Calculated properties

HSE predicts that CaCu in R-3m (remark: doubtful) has an average Fermi velocity of 6.568 10⁵ m/s.
r2SCAN+D3(BJ)-ATM predicts that V4InSiC2 in P-6m2 (at the lattice parameters of V4InGaC2) has a DOS near E<sub>F</sub> (about ±0.2 eV) of 0.601 states/eV per atom.
r²SCAN predicts that orthorhombic BeHgCdTe<sub>3</sub> in Imm2 has a lowest optical phonon frequency at Γ (imaginary shown as negative) of 23.20 1/cm.
r²SCAN predicts that LaNi2PC in Cmcm has a lowest optical phonon frequency at Γ (imaginary shown as negative) of 105.8 1/cm.
GGA-PBEsol predicts that trigonal ZrMo<sub>2</sub>AlN<sub>4</sub> in P3m1 (cell parameters taken from WMo<sub>2</sub>AlN<sub>4</sub>) has a DOS near E<sub>F</sub> (about ±0.2 eV) of 0.515 states/eV per atom.
MACE-MPA-0+D3(BJ) (machine-learned potential) predicts that cubic Ta<sub>3</sub>NbCo<sub>4</sub>Ge<sub>4</sub> in P-43m (uniaxial strain ε = +0.5% along [110]) (remark: without LO-TO splitting) has an ω<sub>max</sub>(Γ) of 258 1/cm.
PET-OMAD-S+D3(BJ) (machine-learned potential) gives Sc2InAlN4 in C2/m a volume per atom of 10.6 Å3/atom.
r²SCAN predicts that WC-type MoC ((0001) in-plane biaxial strain of -1%) (remark: without LO-TO splitting) has an ω<sub>max</sub>(Γ) of 621 1/cm.
r²SCAN predicts that hexagonal BaAl<sub>2</sub>O<sub>4</sub> in P6<sub>3</sub>22 (uniaxial strain ε = +0.75% along [1-100]) (remark: without LO-TO splitting) has an ω<sub>max</sub>(Γ) of 972 1/cm.
HSE predicts that cubic KBa<sub>2</sub>O<sub>6</sub>I in Fm-3m has a calculated density of 5.533 g cm⁻³, a mean nearest-neighbour (NN) spacing of 2.166 angstrom, a length of lattice vector a of 8.636 angstrom and a K-site bond length averaged over the 6 nearest neighbours of 2.451 angstrom.
GGA-PBEsol predicts that monoclinic Be<sub>2</sub>Si<sub>2</sub>P<sub>3</sub>As in C2 has a lowest optical phonon frequency at Γ (imaginary shown as negative) of 152.8 1/cm.
HSE gives rhombohedral KNbO<sub>3</sub> in R3m (+2% biaxial strain parallel to (11-20), zero out-of-plane strain) a calculated lowest direct band-gap energy E<sub>dir</sub> of 4.881 eV.
WC gives trigonal MgLaAlPb<sub>2</sub> in P3m1 (remark: without LO-TO splitting) an ω<sub>max</sub>(Γ) of 234 1/cm.
r²SCAN gives orthorhombic HfMoTi<sub>2</sub>N<sub>4</sub> in Pmmm a calculated density of 8.616 g cm⁻³, a mean nearest-neighbour (NN) spacing of 2.139 angstrom, a length of lattice vector a of 3.075 angstrom, a lattice parameter b of 4.351 angstrom, a c-axis lattice parameter of 6.140 angstrom and a Mo-site bond length averaged over the 6 nearest neighbours of 2.182 angstrom.
r²SCAN gives monoclinic OsAlO<sub>4</sub> in P2<sub>1</sub>/c a DOS near E<sub>F</sub> (about ±0.4 eV) of 0.358 states/eV per atom, a spin polarization around the Fermi energy of -23.49 % and a maximum spin magnetic moment on a single atom of 0.587 μB.
HSE gives trigonal In<sub>2</sub>AlP<sub>2</sub>Sb in P3m1 (remark: doubtful) a calculated lowest direct band-gap energy E<sub>dir</sub> of 0.204 eV.
PET-OMat-S (machine-learned potential) predicts that trigonal LiLaTe<sub>2</sub> in P-3m1 has an elastic stiffness c44 of 12.64 GPa, a Poisson's ratio ν<sub>H</sub> in the Hill approximation of 0.256, a longitudinal wave speed c<sub>L</sub> in a polycrystal of 3.068 km/s, a polycrystalline shear wave velocity of 1.758 km/s and a Debye temperature (elastic) of 183.2 K.
GGA-PBEsol gives orthorhombic Ca<sub>2</sub>PdPtGa<sub>4</sub>Sn<sub>2</sub> in Amm2 a formation energy of -0.61 eV/atom.
r²SCAN gives tetragonal La<sub>4</sub>SnSe<sub>3</sub> in I4/mmm a DOS near E<sub>F</sub> (about ±0.4 eV) of 0.456 states/eV per atom.
rigid-ion Morse (force field) predicts that tetragonal MgNiO<sub>2</sub> in I4<sub>1</sub>/amd (+2% biaxial strain parallel to (001), zero out-of-plane strain) (remark: not the ground state) has a lowest optical phonon frequency at Γ (imaginary shown as negative) of 171.4 1/cm.
r2SCAN+D3(BJ) gives Ag2ZrCl6 in R-3 (-2% biaxial strain in the (0001) plane) a lowest optical phonon frequency at Γ (imaginary shown as negative) of 36.49 1/cm.
vdW-DF-cx predicts that Ga4SeSTe4 in P1 has a hole effective mass m<sub>h</sub>* harmonically averaged over directions of 0.306 mₑ.
r²SCAN gives B20 RuGe (uniaxial strain ε = -1% along [110]) a calculated density of 10.13 g cm⁻³, a mean nearest-neighbour (NN) spacing of 2.446 angstrom, a min. Ru–1NN distance of 2.441 angstrom, a longest center-to-vertex distance in the Ru coordination polyhedron of 2.977 angstrom and an average transverse strain of 0.291 %.
r²SCAN predicts that rhombohedral MgSbO<sub>3</sub> in R-3 (cell parameters taken from MgBiO<sub>3</sub>) has a calculated lowest direct band-gap energy E<sub>dir</sub> of 2.155 eV.
PET-OMat-S (machine-learned potential) gives rhombohedral Cd<sub>3</sub>Zn<sub>2</sub>SeTe<sub>4</sub> in R3m a Voigt–Reuss–Hill shear modulus of 15.76 GPa, a polycrystalline Young's modulus (Hill) of 41.60 GPa, an elastic stiffness c11 of 62.09 GPa, an elastic stiffness c12 of 27.45 GPa, an elastic stiffness c13 of 23.88 GPa and an elastic stiffness c33 of 71.57 GPa.
LDA (VWN) gives orthorhombic Ca<sub>2</sub>PF in Pmmn ((001) in-plane biaxial strain of +3%) a calculated lowest direct band-gap energy E<sub>dir</sub> of 1.201 eV.
HSE predicts that monoclinic Ag<sub>2</sub>HgSiS<sub>3</sub>Te in Cm has a lowest optical phonon frequency at Γ (imaginary shown as negative) of 20.36 1/cm.
r2SCAN+rVV10 gives rhombohedral ZnIn<sub>2</sub>SnO<sub>6</sub> in R3 (uniaxial strain ε = -1.2% along [0001]) a strain energy of 0.930 meV per atom and a uniaxial stress (tension positive) of -2.061 GPa.
MACE-MPA-0 (machine-learned potential) predicts that ZnO in F-43m (+1.6% biaxial strain in the (110) plane) has a strain energy of 4.107 meV per atom and a mean in-plane normal stress in the tension-positive convention of 3.294 GPa.
GGA-PBEsol gives trigonal MgZn<sub>5</sub>Te<sub>6</sub> in P3m1 a compression modulus of 47 GPa.
DD-RSH-CAM predicts that ZnWO4 in P2/c (+1% uniaxial strain along [010]) has a calculated lowest direct band-gap energy E<sub>dir</sub> of 5.771 eV.
PBEsol+DMFT predicts that rhombohedral TaNiCo<sub>3</sub>Cu in R3m has a largest local d moment surviving at long times in the paramagnet of 0.617 μB, a largest unscreened (instantaneous) d-shell local moment of 1.528 μB and an effective mass enhancement of 2.106.